## Zr3C2 [R-3m]
r²SCAN results
remark: metallic, and in good metals electrons carry most of the heat
electronic thermal conductivity κ<sub>e</sub> at 300 K estimated using the Wiedemann-Franz law: 33 W/(m K)
B/G ratio: 2.11
speed of longitudinal sound waves: 6.11 km s⁻¹
v<sub>t</sub>: 3.29 km s⁻¹
average sound velocity: 3.68 km s⁻¹
Θ<sub>D</sub>: 437 K
lower limit of lattice thermal conductivity: 1.1 W/(m K)

## FeSi [Pm-3m]
r²SCAN results
remark: metallic, and in good metals electrons carry most of the heat
electronic thermal conductivity κ<sub>e</sub> at 300 K estimated using the Wiedemann-Franz law: 59 W/(m K)
B/G ratio: 1.97
speed of longitudinal sound waves: 8.16 km s⁻¹
v<sub>t</sub>: 4.49 km s⁻¹
average sound velocity: 5.00 km s⁻¹
Θ<sub>D</sub>: 688 K
lower limit of lattice thermal conductivity: 2.0 W/(m K)
measured: FeSi (P213): Debye temperature 520 K

## CaBe<sub>13</sub> [Fm-3c, No. 226]
r²SCAN results
remark: metallic, and in good metals electrons carry most of the heat
electronic thermal conductivity κ<sub>e</sub> at 300 K estimated using the Wiedemann-Franz law: 46 W/(m K)
B/G ratio: 0.79
speed of longitudinal sound waves: 11.8 km s⁻¹
v<sub>t</sub>: 8.08 km s⁻¹
average sound velocity: 8.79 km s⁻¹
Θ<sub>D</sub>: 1232 K
lower limit of lattice thermal conductivity: 3.4 W/(m K)

## HfMoN [P4/nmm, No. 129]
r²SCAN results
remark: metallic, and in good metals electrons carry most of the heat
electronic thermal conductivity κ<sub>e</sub> at 300 K estimated using the Wiedemann-Franz law: 47 W/(m K)
B/G ratio: 1.71
speed of longitudinal sound waves: 6.27 km s⁻¹
v<sub>t</sub>: 3.59 km s⁻¹
average sound velocity: 3.99 km s⁻¹
Θ<sub>D</sub>: 504 K
lower limit of lattice thermal conductivity: 1.3 W/(m K)

## Heusler MgNi2In [Fm-3m]
r²SCAN results
remark: metallic, and in good metals electrons carry most of the heat
electronic thermal conductivity κ<sub>e</sub> at 300 K estimated using the Wiedemann-Franz law: 120 W/(m K)
B/G ratio: 2.79
speed of longitudinal sound waves: 4.92 km s⁻¹
v<sub>t</sub>: 2.42 km s⁻¹
average sound velocity: 2.72 km s⁻¹
Θ<sub>D</sub>: 333 K
lower limit of lattice thermal conductivity: 0.92 W/(m K)

## Sc<sub>3</sub>RuPd<sub>2</sub> [P4/mmm, No. 123]
r²SCAN results
remark: metallic, and in good metals electrons carry most of the heat
electronic thermal conductivity κ<sub>e</sub> at 300 K estimated using the Wiedemann-Franz law: 76 W/(m K)
B/G ratio: 3.00
speed of longitudinal sound waves: 5.10 km s⁻¹
v<sub>t</sub>: 2.45 km s⁻¹
average sound velocity: 2.75 km s⁻¹
Θ<sub>D</sub>: 317 K
lower limit of lattice thermal conductivity: 0.83 W/(m K)

## CoSi<sub>2</sub> [Cmce, No. 64]
r²SCAN results
remark: metallic, and in good metals electrons carry most of the heat
electronic thermal conductivity κ<sub>e</sub> at 300 K estimated using the Wiedemann-Franz law: 85 W/(m K)
B/G ratio: 1.67
speed of longitudinal sound waves: 8.27 km s⁻¹
v<sub>t</sub>: 4.77 km s⁻¹
average sound velocity: 5.30 km s⁻¹
Θ<sub>D</sub>: 685 K
lower limit of lattice thermal conductivity: 1.9 W/(m K)
measured: CoSi2 (Fm-3m): Debye temperature 520 K (calorimetric, low-temperature specific heat)

## Ti<sub>8</sub>C<sub>4</sub>N<sub>3</sub> [C2/m, No. 12]
r²SCAN results
remark: metallic, and in good metals electrons carry most of the heat
electronic thermal conductivity κ<sub>e</sub> at 300 K estimated using the Wiedemann-Franz law: 30 W/(m K)
B/G ratio: 1.38
speed of longitudinal sound waves: 9.91 km s⁻¹
v<sub>t</sub>: 6.02 km s⁻¹
average sound velocity: 6.65 km s⁻¹
Θ<sub>D</sub>: 905 K
lower limit of lattice thermal conductivity: 2.6 W/(m K)